Calculated properties

[DFT-LDA] ordered Sc0.75Al0.25N in Pmmm (remark: doubtful: it includes the strain energy of another functional's geometry): E_f = -2.03 eV/atom
[DFT (PBE)] Hf2ZrC3 in P-3m1, P substituting for C (next to 3 Hf and 3 Zr), 1 in 12 (remark: doubtful: it includes the strain energy of another functional's geometry): substitution energy E_sub = 0.34 eV
[PET-MAD-S 1.6 (machine-learned potential)] ordered Ta0.2Nb0.8N in I4/m: C44 = 65.69 GPa
[DFT (PBEsol)] B20 manganese silicide (0 0 1) surface in P213, 8.9 Å film: mean nearest-neighbour (NN) spacing = 2.310 Å, distance between the top and bottom atomic planes of the slab = 7.541 Å, shortest nearest-neighbor distance = 2.273 Å
[DFT (PBEsol)] Ga2In2NAs3 in Pm, Sn_Ga defect (next to 2 N), 12.5% Sn: a = 6.542 Å, b = 3.929 Å, c-axis lattice parameter = 6.883 Å, average of the 2 shortest interatomic distances from the doping site = 2.617 Å, change in cell volume per atom = 1.661 %
[DFT (PBE)] GeSb2Te4 in R-3m, (10-11) surface, 3.7 Å film: electron work function = 4.79 eV
[DFT (PBEsol)] Fe3Mn2, thin (001)-oriented layer, about 13 Å thick ({310} on the underlying cubic axes), with Ti for the outermost Mn (remark: doubtful): electron work function = 3.55 eV
[PBE0@PBE] t-zirconium oxide (1 0 0) surface, 9.1 Å film: ionization potential = 6.63 eV
[revPBE] Sn2ZrS6, Sb_Sn defect in a sheet, 1 in 6: electron work function = 5.96 eV
[optB88-vdW] ordered W0.8Mo0.2 (0 1 0) surface in Fmmm, 4.5 Å film (remark: doubtful: it includes the strain energy of another functional's geometry): surface formation energy = 3.30 J m⁻²
[DFT (PBEsol)] 24R-SiC in R3m, N substituting for C (site 5 of 8), 12.5% N: a = 3.074 Å, c-axis lattice parameter = 59.95 Å, average of the 4 shortest interatomic distances from the doping site = 1.889 Å, change in cell volume per atom = -1.045 %
[DFT (PBE)] CuCo2 in P2/m: mean density of states in a window of roughly ±0.2 eV centred on E_F = 1.119 states/eV per atom, spin polarization near E_F = -71.11 %, maximum local spin moment = 1.742 Bohr magnetons